LuTaSe4 (P2/c) / PET-OMat-S (machine-learned potential) / volume: 24.8 Å³ per atom
CsNpCuS$_{3}$ (cesium neptunium copper sulfide) (Cmcm), +3% uniaxial strain along [010] / r2SCAN / largest spin moment on one atom: 3.169 μB